Simulation summary

Compound & Space group & Method & Result \\
\hline
AgGeSeS2 & C2/m & r2SCAN+rVV10 & Ge–S nearest-neighbor distance 2.21 angstrom; Ge–Se nearest-neighbor distance 2.36 angstrom; Ag–S nearest-neighbor distance 2.50 angstrom \\
CoLaAs2 & Cmmm & DFT-r2SCAN & Co–As nearest-neighbor distance 2.35 angstrom; NN As–As separation 2.60 angstrom; La–As nearest-neighbor distance 3.13 angstrom \\
Sc4O & Pm-3m & DFT-r2SCAN & Sc–O nearest-neighbor distance 2.28 angstrom; NN Sc–Sc separation 3.23 angstrom \\
Cu2LiSe2 & P-3m1 & DFT-r2SCAN & Cu–Se nearest-neighbor distance 2.43 angstrom; Li–Se nearest-neighbor distance 2.78 angstrom \\
CuIr2MgSc4 & R-3m & DFT-r2SCAN & Sc–Cu nearest-neighbor distance 2.74 angstrom; Sc–Ir nearest-neighbor distance 2.79 angstrom; Sc–Mg nearest-neighbor distance 2.87 angstrom \\
Cu15Y4CaBa10O35 & P-1 & DFT-r2SCAN & Cu–O nearest-neighbor distance 1.85 angstrom; Y–O nearest-neighbor distance 2.36 angstrom; Ca–O nearest-neighbor distance 2.45 angstrom; Ba–O nearest-neighbor distance 2.72 angstrom \\
KEuSiSe4 & P21/m & r2SCAN+rVV10 & Si–Se nearest-neighbor distance 2.23 angstrom; Eu–Se nearest-neighbor distance 3.00 angstrom; K–Se nearest-neighbor distance 3.33 angstrom \\
MgTaB4 & Immm & DFT-r2SCAN & NN B–B separation 1.76 angstrom; Mg–B nearest-neighbor distance 2.44 angstrom; Ta–B nearest-neighbor distance 2.45 angstrom \\
barium copper niobate & C2/m & DFT-r2SCAN & Nb–O nearest-neighbor distance 1.91 angstrom; Cu–O nearest-neighbor distance 1.95 angstrom; Ba–O nearest-neighbor distance 2.85 angstrom \\
AlAgV & P4/nmm & DFT-r2SCAN & NN V–V separation 2.47 angstrom; V–Al nearest-neighbor distance 2.68 angstrom; Ag–Al nearest-neighbor distance 2.71 angstrom \\
Au2Ag4Pd & Cmmm & DFT-r2SCAN & NN Au–Au separation 2.77 angstrom; NN Ag–Ag separation 2.83 angstrom; Pd–Ag nearest-neighbor distance 2.84 angstrom; Ag–Au nearest-neighbor distance 2.85 angstrom \\
PuScBa2O6 & Fm-3m & r2SCAN+U & Sc–O nearest-neighbor distance 2.11 angstrom; Pu–O nearest-neighbor distance 2.13 angstrom; Ba–O nearest-neighbor distance 3.00 angstrom \\
CdBa2SbP & P21/m & r2SCAN+rVV10 & Cd–P nearest-neighbor distance 2.47 angstrom; Cd–Sb nearest-neighbor distance 2.83 angstrom; Ba–P nearest-neighbor distance 3.06 angstrom \\
Li3TlN4O12 & R32 & DFT-r2SCAN & N–O nearest-neighbor distance 1.25 angstrom; Li–O nearest-neighbor distance 2.04 angstrom; Tl–O nearest-neighbor distance 2.68 angstrom \\
La2GeSi3 & Fmmm & DFT-r2SCAN & NN Si–Si separation 2.36 angstrom; Ge–Si nearest-neighbor distance 2.47 angstrom; La–Si nearest-neighbor distance 3.19 angstrom \\
BaFe4As12 & Im-3 & DFT-r2SCAN & Fe–As nearest-neighbor distance 2.40 angstrom; Ba–As nearest-neighbor distance 3.20 angstrom \\
GaCd2KO4 & I-42m & DFT-r2SCAN & Ga–O nearest-neighbor distance 1.85 angstrom; Cd–O nearest-neighbor distance 2.21 angstrom; K–O nearest-neighbor distance 2.65 angstrom \\
Au2CuGa & P4/mmm & DFT-r2SCAN & Au–Cu nearest-neighbor distance 2.73 angstrom; Au–Ga nearest-neighbor distance 2.73 angstrom \\
RbK3Se2O6 & P-3 & DFT-r2SCAN & Se–O nearest-neighbor distance 1.70 angstrom; K–O nearest-neighbor distance 2.67 angstrom; Rb–O nearest-neighbor distance 2.93 angstrom \\
Rh5Ge2As & Pbam & DFT-r2SCAN & Rh–Ge nearest-neighbor distance 2.39 angstrom; Rh–As nearest-neighbor distance 2.41 angstrom \\
TlBe2VF8 & R-3 & r2SCAN+U & Be–F nearest-neighbor distance 1.49 angstrom; V–F nearest-neighbor distance 1.94 angstrom; Tl–F nearest-neighbor distance 2.90 angstrom \\
NaGaSn2Br6 & R3 & r2SCAN+rVV10 & Sn–Br nearest-neighbor distance 2.81 angstrom; Na–Br nearest-neighbor distance 2.94 angstrom; Ga–Br nearest-neighbor distance 3.09 angstrom \\
Al3Pd2RhHf3 & P-62m & DFT-r2SCAN & Rh–Al nearest-neighbor distance 2.53 angstrom; Pd–Al nearest-neighbor distance 2.70 angstrom; Hf–Pd nearest-neighbor distance 2.80 angstrom \\
AuRuLa2 & P4/mmm & DFT-r2SCAN & La–Ru nearest-neighbor distance 3.08 angstrom; La–Au nearest-neighbor distance 3.28 angstrom \\
FeTa2Se4 & C2/m & DFT-r2SCAN & Fe–Se nearest-neighbor distance 2.53 angstrom; Ta–Se nearest-neighbor distance 2.57 angstrom \\
CrScP & P-62m & DFT-r2SCAN & Cr–P nearest-neighbor distance 2.40 angstrom; Sc–P nearest-neighbor distance 2.67 angstrom \\
ZnHf2B2 & Cmmm & DFT-r2SCAN & NN B–B separation 1.78 angstrom; Hf–B nearest-neighbor distance 2.46 angstrom; Zn–B nearest-neighbor distance 2.60 angstrom \\
NpFeZnO6 & P-31c & r2SCAN+U & Np–O nearest-neighbor distance 2.02 angstrom; Fe–O nearest-neighbor distance 2.04 angstrom; Zn–O nearest-neighbor distance 2.09 angstrom \\
Rb3LuSb2O6 & P-3m1 & DFT-r2SCAN & Sb–O nearest-neighbor distance 1.94 angstrom; Lu–O nearest-neighbor distance 2.23 angstrom; Rb–O nearest-neighbor distance 3.00 angstrom \\
Ag3KCl4 & I-42m & r2SCAN+rVV10 & Ag–Cl nearest-neighbor distance 2.57 angstrom; K–Cl nearest-neighbor distance 3.12 angstrom \\
Cr3MgY4O12 & P-1 & r2SCAN+U & Cr–O nearest-neighbor distance 1.89 angstrom; Mg–O nearest-neighbor distance 2.00 angstrom; Y–O nearest-neighbor distance 2.21 angstrom \\
PtRhRu2La6 & R3 & DFT-r2SCAN & La–Rh nearest-neighbor distance 2.85 angstrom; La–Ru nearest-neighbor distance 2.86 angstrom; La–Pt nearest-neighbor distance 2.93 angstrom \\